Calculated properties

When vanadium at the lanthanum position in hexagonal La₂O₃ (space group P3̄m1) (charge 0, spin 1, about C3v symmetry, nucleus: V with 4 O at 1.91 to 1.97 Å, part of the defect and with the most spin) is calculated with DD-PBE0 on HSE06 geometries (remark: transition-metal guests' couplings missed their lab check; the orbital term is left out, and may be large), the isotropic ⁵¹V hyperfine coupling a is -124 MHz and the axial ⁵¹V hyperfine coupling b (A∥ = a + 2b) is 49.7 MHz.
We ran PBEsol on HSE06 geometries on vanadium at the magnesium position in B1 MgO (charge 0, spin 3/2, about Oh symmetry, nucleus: V with 6 O at 2.14 Å, part of the defect and with the most spin) (remark: transition-metal guests' couplings missed their lab check; the orbital term is left out, and may be large) and found that its isotropic ⁵¹V hyperfine coupling a is -116 MHz and its axial ⁵¹V hyperfine coupling b (A∥ = a + 2b) is 0.00 MHz.